| formula | symmetry | system | functional | remark | substitution energy [eV] |
|---|---|---|---|---|---|
| PtRh$_2$Y | C2/m | Ag$_{Pt}$ (site 1 of 2), 1 in 9 | hybrid DFT (HSE06) | - | 1.91 |
| Zn$_2$HgSe$_3$ | P3m1 | In$_{Zn}$ (site 4 of 4), 1 in 12 | DFT (r2SCAN) | doubtful | 1.04 |